Simulation summary

1. tetragonal V<sub>2</sub>SbO<sub>6</sub> in P4<sub>2</sub>/mnm, no. 136: HSE06 HSE06 mean altermagnetic band splitting 0.019 eV
2. SrBeSi in P63/mmc: r2SCAN density 3.19 g cm⁻³, energy relative to competing phases 42 meV/atom, cohesive energy per atom 3.75 eV/atom, DOS(E<sub>F</sub>) 0.21 per eV per atom
3. hexagonal BiGa<sub>3</sub>O<sub>6</sub> in P6<sub>3</sub>/mmc, no. 194: r2SCAN+rVV10 net spin moment 0.00 Bohr magnetons per atom
4. perovskite CaCrO<sub>3</sub>, double counting: following, kelvin: 600: r2SCAN+DMFT at 600 K, paramagnetic PM-state E<sub>gap</sub> (DMFT) 0.0 eV, largest screened local moment along one axis from paramagnetic DMFT 1.79 μB, largest equal-time local moment ⟨m_z²⟩^(1/2) from dynamical mean-field theory (DMFT) 2.27 μB
5. orthorhombic Ca<sub>2</sub>NiSi<sub>3</sub> in Fmmm, no. 69: r2SCAN shear elastic modulus 52 GPa, Young modulus 127 GPa
6. Sc3O4 in P-1: r2SCAN (remark: the magnetic order is undecided) net spin moment 0.00 Bohr magnetons per atom
7. tetragonal AuIn<sub>2</sub>AsTe<sub>2</sub> in I-42m, no. 121: r2SCAN cell volume per atom 32.6 Å³/atom
8. LiBe3O2(BO3) in P21: diffusion Monte Carlo on cohesion (with LDA's fixed nodes) DMC cohesive energy 5.97 eV/atom